| Formula | Symmetry | Case | Method | Result |
|---|---|---|---|---|
| SrGeN2 | #122 | - | DFT (r2SCAN) | hole mass (harmonic mean over directions) 1.004 m_e; shear modulus (Hill average) 62.26 GPa; Young's modulus (Hill average) 159.4 GPa; elastic constant C11 277.1 GPa; elastic constant C12 73.07 GPa |
| Al3Co2 | #139 | - | DFT (PBEsol) | transverse speed of sound in a polycrystal 4.006 km/s; elastic Debye temperature 578.0 K |
| CsMgSb | P4/nmm | - | hybrid DFT (HSE06) | computed smallest direct gap 1.402 eV; hole mass (harmonic mean over directions) 0.514 m_e |
| YNbO4 | Cmc21 | - | MACE-MPA-0 (machine-learned potential) | lowest optical phonon at the zone centre (negative if imaginary) 69.02 cm⁻¹ |
| Zn2SnTl2Te4 | #12 | - | MS0 | computed smallest direct gap 0.782 eV |
| ZrNi2Si2 | I4/mmm | +0.75% uniaxial strain along [001] | DFT (PBEsol) | density of states within about 0.2 eV of the Fermi level 0.612 states/eV per atom; Drude plasma energy (mean over directions) 5.166 eV; Drude plasma energy (in the basal plane) 4.517 eV; Drude plasma energy (along c) 6.266 eV; resistivity times mean free path, ρλ (mean over directions) 9.697 10⁻¹⁶ Ω m²; resistivity times mean free path, ρλ (in the basal plane) 11.65 10⁻¹⁶ Ω m² |
| BeMg3As2O | #123 | - | MACE-MPA-0 (machine-learned potential) | elastic constant C11 65.94 GPa; elastic constant C12 29.59 GPa; elastic constant C13 28.86 GPa; elastic constant C33 166.2 GPa; elastic constant C44 -10.90 GPa |
| ZnAlAsTe | R3m | - | DFT (r2SCAN) | volume 26 Å³ per atom |